Simulation summary

DFT-LDA predicts that substitutional P on the Ge site (site 4 of 6) in Ge$_{3}$C$_{4}$ (No. 8) (substituted fraction x = 1/18) has an electronic DOS in a window of about ±0.4 eV centered on the Fermi energy of 0.155 states/eV per atom.
r2SCAN meta-GGA predicts that Zn2HgBiI3 (Pm) has a formation energy from the elements of -0.44 eV per atom.
DFT-LDA gives Ca4MgAg5 (P4/mmm) an electronic DOS in a window of about ±0.4 eV centered on the Fermi energy of 0.559 states/eV per atom.
vdW-DF predicts that a slab cut parallel to the (110) plane of Ru$_{2}$Co$_{2}$NiSi$_{10}$ (film thickness ~9 Å, plane indexed on the ordered lattice, V replacing the outermost Co atoms) has a magnetic moment per atom of 0.09 μB/atom.
PBEsol+DMFT predicts that NaPdTl2F6 (I4/mmm) (remark: doubtful: the run may have ended in a false, metastable or unconverged electronic or spin state) has a max. long-lived d moment (PM state) of 1.673 μB and an instantaneous d-shell moment (maximum over sites) of 1.749 μB.
DFT-LDA predicts that the (010) surface of Cd3ZnSe3Te (Cm) (10.7 Å film) (remark: doubtful: it includes the strain energy of another functional's geometry) has a surface energy γ of 0.34 J/m².
HSE06 hybrid DFT gives YIrSi (Pnma) an electronic DOS in a window of about ±0.4 eV centered on the Fermi energy of 0.259 states/eV per atom.
PET-OMAD-S (machine-learned potential) predicts that HfZrTa$_{2}$W$_{4}$C$_{8}$ (No. 2) has a formation energy from the elements of -0.39 eV per atom.
r²SCAN+SOC predicts that Sc6Ru3Ir2 (Immm) has an electronic DOS in a window of about ±0.4 eV centered on the Fermi energy of 0.551 states/eV per atom and a Sc$_{6}$Ir$_{5}$–Sc$_{6}$Ru$_{5}$ mixing energy (Immm endmembers as reference) of 5.630 meV/atom.
GAM gives substitutional B on the Si site in V$_{2}$Si$_{2}$O$_{7}$ (No. 12) (substituted fraction x = 1/6) (remark: doubtful: it includes the strain energy of another functional's geometry) an energy of substitution of 2.47 eV.
HSE06 hybrid DFT gives the neutral Ne interstitial in YZn$_{2}$Al$_{2}$ (No. 139) (cell size N$_{atoms}$ = 25) an electronic DOS in a window of about ±0.4 eV centered on the Fermi energy of 0.219 states/eV per atom.
SOGGA predicts that a neutral Sb vacancy (site 1 of 8) in InGa3Sb4 (R3m) (48-atom cell) has a calculated electronic gap between occupied and empty levels of 0.000 eV.
r2SCAN meta-GGA gives Y$_{3}$ScSi$_{6}$Ge$_{6}$ (No. 8) a formation energy from the elements of -0.39 eV per atom.
MACE-MPA-0 (machine-learned potential) gives a (110) slab of RhInBi (No. 216) (film 20.5 angstroms in thickness) a surface energy γ of 0.58 J/m².
vdW-DF-C09 predicts that Mg$_{4}$In$_{3}$ (No. 176) has an electronic DOS in a window of about ±0.4 eV centered on the Fermi energy of 0.397 states/eV per atom.
r2SCAN meta-GGA gives the (100) surface of Hg2SeTe (P-4m2) (11.2 Å film) an avg. NN distance r$_{NN}$ of 2.694 Å, a slab thickness between the outermost nuclei of 9.587 Å and a shortest interatomic distance of 2.599 Å.